Computed values

trigonal Cs2RbBr3 (P-3m1); r2SCAN+rVV10; me* in the ab plane: 0.38 m₀; electron effective mass along c: 0.39 m₀
monoclinic Na2MnZr2Se6 (C2/m); r2SCAN+rVV10; b-axis electron effective mass: 0.53 m₀; conduction-band effective mass 17° off the bc-plane normal: 0.87 m₀; electron effective mass at 17° from the c axis: 2.2 m₀
orthorhombic zinc metatitanate (Cmc2_1); DFT (r2SCAN); a-axis electron effective mass: 1.3 m₀; b-axis electron effective mass: 9.6 m₀; electron effective mass along c: 12 m₀
trigonal Mg5O4(OH)2 (P-3m1); r2SCAN+rVV10; me* in the ab plane: 0.51 m₀; electron effective mass along c: 0.82 m₀
tetragonal CaCdO2 (P4/mmm); DFT (r2SCAN); me* in the ab plane: 0.22 m₀; electron effective mass along c: 0.21 m₀
triclinic C15H17FN2O2 (P-1); r2SCAN+rVV10; effective mass of electrons at an angle of 7° to [110]: 2.7 m₀; effective mass of electrons at an angle of 9° to [1−1−1]: 4.2 m₀; effective mass of electrons at an angle of 14° to [101]: 11 m₀
CaIrF6 (R-3); DFT (r2SCAN); me* in the ab plane: 18 m₀; electron effective mass along c: 9.6 m₀
monoclinic CsTl2WCl8 (P2/m); r2SCAN+U+rVV10; electron m* at 9° relative to the a axis: 1.4 m₀; conduction-band effective mass at 9° from the normal to the (001) plane: 4.4 m₀
monoclinic Rb5Cl2F3 (C2/m); r2SCAN+rVV10; electron m* at 8° relative to the a axis: 0.47 m₀; effective mass of electrons in the plane perpendicular to that direction: 0.46 m₀
hexagonal Th2N2Se (P6_3/mmc); DFT (r2SCAN); me* in the ab plane: 0.58 m₀; electron effective mass along c: 0.71 m₀
C9H8MgN2O6 (Cc); r2SCAN+rVV10; b-axis electron effective mass: 12 m₀; electron m* at 11° relative to the a axis: 21 m₀
SrMgF4 (Cmcm); DFT (r2SCAN); b-axis electron effective mass: 0.54 m₀; electron effective mass along c: 0.61 m₀; a-axis electron effective mass: 0.63 m₀
orthorhombic C2H7IN6 (Pna2_1); r2SCAN+rVV10; electron effective mass along c: 7.1 m₀
rhombohedral Sr3BiRhO6 (R-3c); DFT (r2SCAN); me* in the ab plane: 5.5 m₀; electron effective mass along c: 4.9 m₀
monoclinic Na3Fe2SnO6 (C2); r2SCAN+U; b-axis electron effective mass: 10 m₀; a-axis electron effective mass: 28 m₀
monoclinic Ba6La2Ga4O15 (Cc); DFT (r2SCAN); conduction-band effective mass at 2° from the normal to the (001) plane: 0.53 m₀; effective mass of electrons in the plane perpendicular to that direction: 0.45 m₀
Ca2IBr3 (P-3m1); r2SCAN+rVV10; me* in the ab plane: 0.77 m₀; electron effective mass along c: 2.3 m₀
trigonal K3YbV2O8 (P-3m1); DFT (r2SCAN); me* in the ab plane: 34 m₀
TlVF4 (P21/m); r2SCAN+U; electron m* at 2° relative to the a axis: 21 m₀
NiV(PO4)2 (P21/m); r2SCAN+U; b-axis electron effective mass: 12 m₀
HgB4O6F2 (P-1); DFT (r2SCAN); electron effective mass at 17° from the b axis: 0.67 m₀; effective mass of electrons at an angle of 7° to [10−1]: 1.3 m₀; conduction-band effective mass 27° off the bc-plane normal: 1.8 m₀
orthorhombic YMnInSe3 (Cmcm); r2SCAN+rVV10; electron effective mass along c: 1.1 m₀; b-axis electron effective mass: 2.5 m₀; a-axis electron effective mass: 3.1 m₀
Ag2Cr2GeS6 (C2/m); DFT (r2SCAN); electron m* at 12° relative to the a axis: 1.3 m₀; b-axis electron effective mass: 2.6 m₀; conduction-band effective mass at 12° from the normal to the (001) plane: 4.6 m₀
monoclinic Li3Co3CrO8 (C2/m); r2SCAN+U; b-axis electron effective mass: 1.8 m₀; electron m* at 4° relative to the a axis: 49 m₀
rhombohedral CrVO3 (R3c); r2SCAN+U; me* in the ab plane: 6.1 m₀; electron effective mass along c: 46 m₀
orthorhombic GeOCl2 (Pnna); r2SCAN+rVV10; b-axis electron effective mass: 0.61 m₀; a-axis electron effective mass: 0.77 m₀; electron effective mass along c: 0.84 m₀
Hg3SiTe2F6 (C2/m); r2SCAN+rVV10; electron effective mass at 2° from the c axis: 0.29 m₀; b-axis electron effective mass: 0.32 m₀; conduction-band effective mass 2° off the bc-plane normal: 1.4 m₀
Bi4Ru6O19 (P1); DFT (r2SCAN); effective mass of electrons at an angle of 13° to [111]: 7.2 m₀; effective mass of electrons at an angle of 9° to [01−1]: 9.5 m₀; electron m* at 9° relative to the a axis: 14 m₀
triclinic C14H13N5O2S (P-1); r2SCAN+rVV10; effective mass of electrons at an angle of 24° to [1−11]: 6.1 m₀; effective mass of electrons at an angle of 7° to [11−1]: 8.3 m₀; electron effective mass at 21° from the b axis: 22 m₀
orthorhombic Rb2Li3GaS4 (Ibam); DFT (r2SCAN); electron effective mass along c: 0.39 m₀; b-axis electron effective mass: 0.43 m₀; a-axis electron effective mass: 0.55 m₀
monoclinic Ba2Cu3F10 (C2/m); DFT (r2SCAN); b-axis electron effective mass: 18 m₀
orthorhombic rhodium(III) oxide hydroxide (Pmn2_1); DFT (r2SCAN); a-axis electron effective mass: 1.7 m₀; b-axis electron effective mass: 1.7 m₀; electron effective mass along c: 2.1 m₀